Rb2MnSe2 (space group Ibam), Co substituting for Mn, 1 in 6
functional: DFT-r2SCAN
remark: not the ground state
net spin moment of the cell: 28 μB
largest spin moment on one atom: 4.441 μB

Zr₂FePtSb₂ (space group I4̄2d), Feᵢ⁰, 24-atom cell
functional: DFT (LDA)
net spin moment of the cell: 2 μB
largest spin moment on one atom: 1.761 μB

ZrO2 (space group P42/nmc), Cd substituting for Zr, 1 in 16
functional: DFT-PBEsol
net spin moment of the cell: 2 μB
largest spin moment on one atom: 0.186 μB

V₂CrGaO₆ (space group R3), v_V⁰ (site 2 of 2), 40-atom cell
functional: r²SCAN+rVV10
net spin moment of the cell: 1 μB
largest spin moment on one atom: 2.469 μB

In4Ga3P3As4 (space group Cm), neutral P-on-Ga antisite (site 1 of 3), 42-atom cell
functional: DFT-r2SCAN
net spin moment of the cell: 0.000 μB
largest spin moment on one atom: 0.000 μB

fergusonite LuNbO₄, P_O (4-fold site), 12.5% P
functional: DFT-r2SCAN
net spin moment of the cell: 1 μB
largest spin moment on one atom: 0.449 μB

Sr₄HgSn₂ (space group R3̄m), Sb_Sn, 1 in 8
functional: MS1
remark: doubtful
net spin moment of the cell: 1 μB

NiZnGeO₄ (space group Cmcm), F_O (3-fold site), 4.17% F
functional: OFR2
remark: not the ground state; doubtful: the moment doesn't fit the electron count, so bands are partly filled on this k-mesh
net spin moment of the cell: 11.42 μB
largest spin moment on one atom: 1.595 μB

LiZrRhSn (space group F-43m), Ni substituting for Rh, 1 in 8
functional: AM05
remark: doubtful: the moment doesn't fit the electron count, so bands are partly filled on this k-mesh
net spin moment of the cell: 0.757 μB
largest spin moment on one atom: 0.098 μB

Bi2Fe4O9 (space group Pbam), Cl substituting for O (site 1 of 4), 1 in 18
functional: r²SCAN+rVV10
remark: not the ground state
net spin moment of the cell: 39 μB
largest spin moment on one atom: 4.065 μB

BaTi2AlO6 (space group Cm), neutral Ti vacancy (6-fold site), 30-atom cell
functional: DFT-r2SCAN
net spin moment of the cell: 1 μB

La2FeAlO6 (space group I4/m), neutral Fe vacancy, 40-atom cell
functional: DFT-r2SCAN
remark: not the ground state
net spin moment of the cell: 12 μB
largest spin moment on one atom: 3.689 μB

Ba₃W₂O₉ (space group R3̄c), Re_W, 1 in 4
functional: DFT-PBEsol
remark: doubtful: the cell isn't fully relaxed
net spin moment of the cell: 1 μB
largest spin moment on one atom: 0.391 μB

Ga₃Al₃P₄As₂ (space group Cm), Ga_As⁰ (site 2 of 2), 36-atom cell
functional: r²SCAN+D3(BJ)-ATM
remark: doubtful: the moment doesn't fit the electron count, so bands are partly filled on this k-mesh
net spin moment of the cell: 1.037 μB
largest spin moment on one atom: 0.171 μB

CuTa₂O₆ (space group Immm), Sn_Ta, 1 in 8
functional: DFT-PBEsol
remark: doubtful: the moment doesn't fit the electron count, so bands are partly filled on this k-mesh
net spin moment of the cell: 2.778 μB
largest spin moment on one atom: 0.515 μB

α-MnMoO₄, Al_Mn (site 2 of 2), 12.5% Al
functional: DFT-r2SCAN
remark: not the ground state
net spin moment of the cell: 34 μB
largest spin moment on one atom: 4.251 μB